DFT results

Within PET-OMat-S (machine-learned potential), Rb2HgSe2 in I4/mmm is found to have an average volume per atom of 44 Å3/atom.
Within PET-OMat-S (machine-learned potential), Ca4Zn4SiGe3 in #44 is found to have a maximum phonon frequency at Γ (simulation cell) of 298.7 1/cm and a ΔH_mix relative to CaZnSi (P63/mmc) and CaZnGe (P63/mmc) of 0.716 meV/atom.
Within hybrid DFT (HSE06), HfZr2N in #5 (+1% [100] uniaxial strain) is found to have an average volume per atom of 18 Å3/atom.
SrHfV2O8 in #12 (-0.75% [001] uniaxial strain) was studied in hybrid DFT (HSE06), where its calculated E_g equals 4.6 eV.
BaInP in #156 was studied in PET-OMat-S (machine-learned potential), where its average volume per atom equals 32 Å3/atom.
AuAsO2 in #11 (+1.6% (001) biaxial strain, out-of-plane dimension fixed) was studied in DD-RSH-CAM, where its calculated E_g equals 2.8 eV.
Within BEEF-vdW, K2CaZrS4 in #10 is found to have an enthalpy of formation of -1.7 eV per atom.
Ag2CdPbSe2Te2 in #42 was studied in DFT (PBEsol) (remark: without LO-TO splitting), where its highest optical phonon frequency at Γ equals 168 1/cm.
Within PET-OMat-S (machine-learned potential), W5AlN6 in P3m1 is found to have a B_0 of 277 GPa.
Within DFT (r2SCAN), La4ZrPb3O4 in #107 is found to have an enthalpy of formation of -2.2 eV per atom.
MgCd2ZnTe4 in #8 was studied in DFT (LDA), where its B_0 equals 50 GPa.
CdAl2O4 in #62 was studied in SevenNet-0 (machine-learned potential) (remark: without LO-TO splitting), where its highest optical phonon frequency at Γ equals 716 1/cm.
Within DFT (r2SCAN), YRuIr in #74 (+3% (001) biaxial strain) is found to have a density of states within about 0.2 eV of the Fermi energy of 0.968 states/eV per atom, a strain-induced change in total energy of 20.27 meV/atom and a half-trace of the in-plane stress tensor (compression negative) of 5.997 GPa.
Ga3Al2AsSb4 in #44 was studied in DFT (r2SCAN), where its reciprocal of the direction-averaged inverse hole effective mass equals 0.120 m_0.
TlSnBr3 in R-3 was studied in DFT (LDA) (remark: doubtful: it relaxed to a cell whose proportions differ from the given one's by over 8%), where its softest optical mode frequency at q = 0 (negative if unstable) equals 31.17 1/cm.
Rb2CsKAg4S4 in #12 (+2% (100) biaxial strain) was studied in GW (G0W0@r2SCAN), where its calculated minimum direct band gap equals 1.304 eV.
Within r2SCAN+D3(BJ), ordered InTe0.5Se0.5 in #160 is found to have a calculated minimum direct band gap of 0.517 eV.
Al4GeHfO10 in #38 was studied in DFT (PBEsol), where its static dielectric constant equals 15.
Within PET-OMAD-S (machine-learned potential), VW2CN2 in #5 (15 GPa) is found to have an average volume per atom of 9 Å3/atom.
Ti3WAl4 in #12 was studied in DFT (PBEsol) (remark: without LO-TO splitting), where its highest optical phonon frequency at Γ equals 357 1/cm.
BaHOBr in #156 was studied in r2SCAN+D4, where its average volume per atom equals 22 Å3/atom.
TaPd6Al in #123 was studied in MACE-MPA-0 (machine-learned potential), where its enthalpy of formation equals -0.6 eV per atom.
RhPt in #129 was studied in SOGGA, where its average volume per atom equals 14 Å3/atom.
Within DFT (r2SCAN), Y2Se3 in #12 (remark: doubtful) is found to have an electron effective mass of 0.41 m_0.